Computed values

amorphous Se-Ge-Sn (17 at.% Ge and 14 at.% Sn, balance Se) was studied in r2SCAN+rVV10 (remark: a learned potential made the glass), where its electronic dielectric constant ε_el equals 7.29 and its static relative permittivity equals 12.4.
amorphous silicon aluminum hafnium oxide (Al/(Si+Al+Hf) = 0.31, Hf/(Si+Al+Hf) = 0.31) was studied in r2SCAN with HSE06's shift (remark: a learned potential made the glass), where its calculated Tauc bandgap E_g equals 6.115 eV and its refractive index n at λ = 633 nm equals 1.726.
Within r2SCAN+rVV10, amorphous Ge41Te59 (remark: a learned potential made the glass; this method failed its lab check; its conductivities tend to be low) is found to have a thermal conductivity (Allen-Feldman, 600 K) of 0.161 W/m-K.
Within r2SCAN+rVV10, amorphous S-Se-Sb-As (26 at.% Se, 22 at.% Sb and 20 at.% As, balance S) (remark: a learned potential made the glass) is found to have a harmonic lattice specific heat C_V at 100 K of 0.227 J/g·K, a harmonic lattice specific heat C_V at 150 K of 0.275 J/g·K, a harmonic lattice specific heat C_V at 200 K of 0.300 J/g·K, a harmonic lattice specific heat C_V at 250 K of 0.314 J/g·K, a harmonic lattice specific heat C_V at 300 K of 0.322 J/g·K and a harmonic lattice specific heat C_V at 400 K of 0.331 J/g·K.
amorphous ZrMgON (27.4 at.% Zr, 12.3 at.% Mg, 46.4 at.% O and 13.9 at.% N) was studied in r2SCAN with HSE06's shift (remark: a learned potential made the glass), where its calculated Tauc bandgap E_g equals 3.706 eV and its refractive index n at λ = 633 nm equals 2.247.
amorphous SiBaYON (31 at.% Si, 8.9 at.% Ba, 2.5 at.% Y, 23 at.% O and 34.5 at.% N) was studied in r2SCAN+rVV10 (remark: a learned potential made the glass; this method failed its lab check; its conductivities tend to be low), where its thermal conductivity (Allen-Feldman, 100 K) equals 0.319 W/m-K, its thermal conductivity (Allen-Feldman, 150 K) equals 0.466 W/m-K, its thermal conductivity (Allen-Feldman, 200 K) equals 0.577 W/m-K, its thermal conductivity (Allen-Feldman, 250 K) equals 0.659 W/m-K, its thermal conductivity (Allen-Feldman, 400 K) equals 0.806 W/m-K and its thermal conductivity (Allen-Feldman, 500 K) equals 0.858 W/m-K.
amorphous Te-Ge-Se-Sn (28 at.% Ge, 21 at.% Se and 6 at.% Sn, balance Te) was studied in r2SCAN+rVV10 (remark: a learned potential made the glass), where its harmonic lattice specific heat C_V at 100 K equals 0.189 J/g·K, its harmonic lattice specific heat C_V at 150 K equals 0.215 J/g·K, its harmonic lattice specific heat C_V at 200 K equals 0.227 J/g·K, its harmonic lattice specific heat C_V at 250 K equals 0.234 J/g·K, its harmonic lattice specific heat C_V at 300 K equals 0.237 J/g·K and its harmonic lattice specific heat C_V at 400 K equals 0.241 J/g·K.
amorphous silicon magnesium oxide (Mg/(Si+Mg) = 0.29) was studied in r2SCAN+rVV10 (remark: a learned potential made the glass), where its harmonic lattice specific heat C_V at 100 K equals 0.273 J/g·K, its harmonic lattice specific heat C_V at 150 K equals 0.437 J/g·K, its harmonic lattice specific heat C_V at 200 K equals 0.573 J/g·K, its harmonic lattice specific heat C_V at 250 K equals 0.683 J/g·K, its harmonic lattice specific heat C_V at 300 K equals 0.774 J/g·K and its harmonic lattice specific heat C_V at 400 K equals 0.909 J/g·K.
Within r2SCAN, amorphous Cu-Y (26 at.% Y, balance Cu) (remark: a learned potential made the glass; this method failed its lab check) is found to have a total thermal conductivity k (100 K) of 2.63 W/m-K, a total thermal conductivity k (150 K) of 3.73 W/m-K, a total thermal conductivity k (200 K) of 4.78 W/m-K, a total thermal conductivity k (250 K) of 5.80 W/m-K, a total thermal conductivity k (400 K) of 8.83 W/m-K and a total thermal conductivity k (500 K) of 10.9 W/m-K.
Within r2SCAN+rVV10, amorphous Ta58Y31Hf11 oxide (remark: a learned potential made the glass) is found to have a gravimetric density of 7.423 g/cm3, a tensile modulus of 112.236 GPa, an average cation coordination of 6.196, an average bond length of 2.107 Å and a formation energy relative to the pure elements of -3.373 eV/atom.
amorphous tin indium tungsten zinc oxide (In/(Sn+In+W+Zn) = 0.2, W/(Sn+In+W+Zn) = 0.18, Zn/(Sn+In+W+Zn) = 0.1) was studied in r2SCAN+rVV10 (remark: a learned potential made the glass; this method failed its lab check; its conductivities tend to be low), where its thermal conductivity (Allen-Feldman, 600 K) equals 0.770 W/m-K.
amorphous Ti38Nb29Si17Al16 oxide was studied in r2SCAN+rVV10 (remark: a learned potential made the glass), where its electronic dielectric constant ε_el equals 4.06 and its static relative permittivity equals 17.4.